Calculated properties

According to r2SCAN+rVV10, CsAgMgS2 (space group Cmme) has an energy separation ΔE to the next valence band of 0.65 eV.
At the r²SCAN level, V₂AuC (space group R3̄m) shows an unscreened Drude ħω_p of 4.43 eV, a minimum principal-axis bare plasma energy ħω_p,min of 3.48 eV, an energy of the lowest plasmon mode of 11.96 eV, a −ε1/ε2 at 633 nm of 0.09, an absorptance averaged over the solar spectrum in the opaque limit of 40 % and a luminous transmittance T_lum for a 10 nm thin film of 19 %.
According to r²SCAN, Ca₃Ni₂Ga₃ (space group Cmcm) has an imaginary part of the dielectric constant due to interband transitions at 3 eV of 7.2 and an imaginary part of the dielectric constant due to interband transitions at 5 eV of 3.8.
According to r²SCAN, HfRh₃Ga₂ (space group P3̄m1) has an atomic volume of 15 Å³/atom.
According to r2SCAN+rVV10 shifted to the HSE06 gap, C₁₈H₂₀N₂Se₂ (space group P1̄) has a n(0) of 1.91, an optical permittivity ε_opt of 3.66, a refractive index n (λ = 589 nm) of 2.00, a double refraction at long wavelengths of 0.520, a Δn(589 nm) of 0.615 and an Abbe number (νd) of 12.
At the r²SCAN level, Hf2PbC (space group P63/mmc) shows a C11 of 258 GPa, a C12 of 83.9 GPa, a C13 of 71.0 GPa, a C33 of 243 GPa and a C44 of 76.4 GPa.
According to r²SCAN, Mg₂InN (space group P6₃/mmc) has an electronic density of states at the Fermi level N(EF) of 0.26 per eV per atom.
According to r2SCAN+rVV10, C16H8N6 (space group P21/c) has an effective electron mass along a* of 2.0 m₀, a conduction-band effective mass along b of 37 m₀ and an electron effective mass along [001] of 49 m₀.